We ran GGA-PBEsol on hexagonal lutetium scandium telluride (Lu₃Sc₅Te) (P-62m, #189) and found that its mean density of states in a window of roughly ±0.4 eV centred on EF is 1.215 states/eV per atom.